Simulation summary

r2SCAN+SOC predicts that the (001) surface plane of orthorhombic PtScGe in Pnma (7.4 Å thick) has a work function of 3.5 eV.
hybrid DFT (HSE06) gives monoclinic Se2O in C2 an onset of strong absorption (10 per μm) of 2.600 eV, a reflectance at 589 nm of 32.97 %, an extinction coefficient at 589 nm of 0.000, a refractive index at 193 nm of 1.526 and an extinction coefficient at 193 nm of 2.286.
DFT (r2SCAN) gives the Nb_Zr defect in cubic ZrMgF6 in Fm-3m (1 out of 4) a lattice constant a of 7.964 Å, a mean distance from the doped site to its 6 nearest neighbours of 1.984 Å and a change in volume per atom of -0.612 %.
r2SCAN+D3(BJ) gives the (100) surface plane of tetragonal Al2Ir2La in P4/nmm (8.5 Å thick) a density of states within about 0.2 eV of the Fermi level of 0.567 states/eV per atom.
DFT (r2SCAN) predicts that cubic Cu3Ti5 in Im-3m has a bulk modulus of 132 GPa.
B3PW91 gives trigonal NaKO in P3m1 a computed band gap of 2.8 eV.
HSE12s predicts that the (10-10) surface of Sc3PtZn3Si2 in P-62m (22.5 Å film) has a density of states within about 0.2 eV of the Fermi level of 0.276 states/eV per atom.
r2SCAN+rVV10 predicts that the (11-20) surface of CsLi2BiBr6 in R-3 (6.9 Å film) has a surface energy of 0.2 J/m².
DFT (PBEsol) predicts that the neutral V_Ge defect in monoclinic MoSrGeO5 in C2/c (32-atom host supercell) (remark: doubtful) has a net spin moment of the cell of 0.000 μB.
DFT (r2SCAN) predicts that the neutral S_i defect in rhombohedral ordered MgS0.5Te0.5 in R3m (64-atom host supercell) has a largest shift of a host atom of 2.764 Å.
DFT (r2SCAN) predicts that trigonal Co3SiGe2 in P-3m1 has a Poisson's ratio (Hill average) of 0.365, a longitudinal speed of sound in a polycrystal of 5.688 km/s, a transverse speed of sound in a polycrystal of 2.622 km/s and an elastic Debye temperature of 388.2 K.
PBEsol+DMFT gives the Mn_Pt defect in cubic PtN2 in Pa-3 (Mn doping level: 12.5%) a largest lasting moment of a d shell in the paramagnet of 3.244 μB and a largest instantaneous moment of a d shell of 3.443 μB.